Computed values

Crystal, Symmetry, Method, Theoretical band gap with spin-orbit coupling [eV]
YbFe5P3, "Pnma, #62", r2SCAN, 0.00